We ran r2SCAN with HSE06 band edges on O$_\text{Sb}$ in half-Heusler ScNiSb and found that its unpaired electrons (charge 0) is 1 and its unpaired electrons (charge -1) is 0.00.

When O vacancy in YAG (Y3Al5O12) (Ia-3d) (in the growth that favours it most) is calculated with r2SCAN with HSE06 band edges (remark: further charges may be stable), the formation energy with Fermi level in mid gap is 0.13 eV.

We ran DFT (r2SCAN) on a cubic Y$_{3}$Ni$_{6}$Ga$_{2}$(110) slab (Im-3m) (outermost layer 2 Y, subsurface 5 Ni and, on the other side, outermost layer Y$_{2}$Ni$_{2}$Ga$_{2}$, subsurface 2 Y) and found that its mean surface energy is 1.47 J/m² and its mean tensile surface stress averaged over directions is 1.5 N/m.

We ran r2SCAN+rVV10 with HSE06 band edges on v$_\text{Al}$ in tetragonal AgMg$_{2}$AlSe$_{4}$ (I-42m) (remark: further charges may be stable) and found that its zero phonon line (electron capture at charge 0) is 1.54 eV, its relaxation energy (electron capture at charge 0) is 1.53 eV, its mean phonon energy (electron capture at charge 0) is 19 meV, its lower bound on the Huang Rhys factor (electron capture at charge 0) is 80.2 and its classical barrier to nonradiative capture (electron capture at charge 0) is 0.00 eV.

We ran r2SCAN+rVV10 on the (001) surface of LaSbS (P4/nmm) (ending in S over La) and found that its work function is 4.44 eV.

When v$_\text{S}$ in tetragonal zinc thiogallate (P-42m) (in the growth that favours it most) is calculated with r2SCAN with HSE06 band edges, the formation energy with Fermi level at valence band top (charge +2) is -0.51 eV, the formation energy with Fermi level at valence band top (charge +1) is 1.00 eV, the formation energy with Fermi level at valence band top (charge 0) is 1.88 eV, the formation energy with Fermi level at valence band top (charge -1) is 4.57 eV and the formation energy with Fermi level at valence band top (charge -2) is 7.29 eV.

We ran DD-RSH-CAM on Li$_\text{Sr}$ in perovskite strontium stannate (Pnma) and found that its transition level above valence band (+1/0) is 1.53 eV, its transition level below conduction band (+1/0) is 3.32 eV, its transition level above valence band (0/-1) is 1.65 eV and its transition level below conduction band (0/-1) is 3.20 eV.

When an A15 trichromium silicide(110) slab (outermost layer half a layer of Cr, subsurface Cr and Si) is calculated with DFT (r2SCAN), the tensile surface stress averaged over directions is -2.1 N/m.

We ran r2SCAN+rVV10 on the (101) surface of CuIn2AsSe2 (I-4m2) (ending in Se over In) and found that its work function is 4.74 eV.

We ran r2SCAN with HSE06 band edges on Sr vacancy in SrCa3Hf4O12 (Pm) (in the growth that favours it most) (remark: further charges may be stable) and found that its formation energy with Fermi level at valence band top (charge -2) is 6.09 eV.

When Li$_\text{Mg}$ in tetragonal ordered Mg$_{0.25}$Hg$_{0.25}$Cd$_{0.5}$Se (I-42m) is calculated with DD-RSH-CAM, the transition level above valence band (+1/-1) is 0.76 eV and the transition level below conduction band (+1/-1) is 1.35 eV.

We ran DFT (r2SCAN) on v$_\text{C}$ (q = 0) in Nb$_{2}$CAs MAX phase (C-rich) and found that its unrelaxed formation energy is 1.87 eV and its change of net moment is 0.0 μB.

We ran DFT (r2SCAN) on an orthorhombic Rb$_{3}$AuPb$_{4}$(010) slab (Pmmn) (outermost layer half a layer of Rb, subsurface Pb) (remark: The ionisation energy lies outside the usual range, so it may be wrong) and found that its tensile surface stress averaged over directions is 0.1 N/m.

We ran DFT (r2SCAN) on a random alloy of LiNb0.375Ta0.625O3 (R3c) and found that its mean nearest neighbour distances (Nb–O) is 2.00 Å and its mean nearest neighbour distances (Ta–O) is 1.99 Å.

When cubic Pd$_{13}$Te$_{3}$ (Fd-3m) is calculated with DFT (r2SCAN), the states at Fermi level with spin-orbit coupling is 0.54 per eV per atom.

We ran r2SCAN+rVV10 with HSE06 band edges on H$_\text{i}$ in monoclinic Na$_{3}$Tm$_{2}$InSe$_{6}$ (C2/m) (in the growth that favours it most) and found that its formation energy with Fermi level at valence band top (charge +1) is 0.41 eV, its formation energy with Fermi level at valence band top (charge 0) is 2.14 eV and its formation energy with Fermi level at valence band top (charge -1) is 3.65 eV.

When N$_\text{O}$ in triclinic ordered Hf$_{0.25}$Zr$_{0.75}$O$_{2}$ (P1) (site 1a at 0.34 0.36 0.4, in the growth that favours it most) is calculated with r2SCAN with HSE06 band edges (remark: further charges may be stable), the formation energy with Fermi level in mid gap is 1.46 eV.

When a tetragonal Nb$_{4}$CoSi(100) slab (P4/mcc) (outermost layer half a layer of Si, subsurface Nb) is calculated with DFT (r2SCAN), the outer atoms move out from slab middle (Si) is -0.07 Å.

When Sr on La's site in Sr2LaGaO5 (Fmmm) (in the growth that favours it most) is calculated with r2SCAN with HSE06 band edges, the formation energy with Fermi level in mid gap is -1.13 eV.

When EuRh3B (Pm-3m) is calculated with DFT (r2SCAN), the energy of formation is -0.53 eV per atom.

When FeInO2Cl2 (Pmm2) is calculated with r2SCAN+U+rVV10, the energy above hull is 72 meV/atom and the density is 4.24 g/cm³.

When a (100)-oriented surface of AgSnO(AsO4) (C2/c) (terminated by O over O and AgSnOAs, from the bulk band edges) is calculated with hybrid DFT (HSE06), the ionization potential is 7.25 eV.

When monoclinic Li$_{2}$Nb$_{4}$O$_{11}$ (C2/m) is calculated with r2SCAN+rVV10, the exfoliation energy is 21.6 meV/Å², the exfoliation energy is 38 meV/atom, the exfoliation energy without relaxing the layer is 41.2 meV/Å² and the layer ionisation energy is 7.12 eV.

When O vacancy in Ga4TiO8 (C2/m) (site 4i at 0.17 0 0.22, in the growth that favours it most) is calculated with r2SCAN with HSE06 band edges (remark: further charges may be stable), the formation energy with Fermi level in mid gap is -0.85 eV.

We ran DFT (r2SCAN) on interstitial Ta (Ta$_\text{i}$) diffusion in germanium (diamond-cubic, +2 charge state, unpaired electrons: 3) and found that its migration barrier (in all three dimensions) is 1.34 eV.

When interstitial H in PtF4 (Fdd2) is calculated with r2SCAN with HSE06 band edges, the transition level above valence band (+1/0) is 1.69 eV and the transition level below conduction band (+1/0) is 1.74 eV.

We ran DFT (r2SCAN) on Pt on Si's site next to Sb on Si's site in diamond cubic Si (Fd-3m) (remark: at or just beyond a band edge in HSE06) and found that its transition level above valence band (+2/+1) is -0.12 eV.

When the (110) surface of Sr2CrN3 (P-1) (ending in Sr over 2 N) is calculated with DFT (r2SCAN) (remark: The ionisation energy lies outside the usual range, so it may be wrong), the surface energy is 0.88 J/m².

When CuAuTe (C2/m) is calculated with r2SCAN+rVV10, the computed layer band gap is 0.00 eV.

When a tetragonal AgIn$_{3}$P$_{2}$Te$_{2}$(001) slab (P-4m2) (outermost layer half a layer of Ag, subsurface Te) is calculated with r2SCAN+rVV10, the tensile surface stress averaged over directions is -0.2 N/m.

When Zn$_\text{i}$ in ceria (CeO$_{2}$) is calculated with r2SCAN with HSE06 band edges (remark: further charges may be stable), the zero phonon line (hole capture at charge +1) is 3.08 eV, the relaxation energy (hole capture at charge +1) is 0.37 eV, the mean phonon energy (hole capture at charge +1) is 65 meV, the lower bound on the Huang Rhys factor (hole capture at charge +1) is 5.6, the classical barrier to nonradiative capture (hole capture at charge +1) is 5.02 eV and the emission peak if radiative (hole capture at charge +1) is 2.71 eV.

We ran hybrid DFT (HSE06) on Li on Cd's site in Cu2CdGeTe2Se2 (C2) and found that its transition level above valence band (0/-1) is 0.04 eV and its transition level below conduction band (0/-1) is 0.75 eV.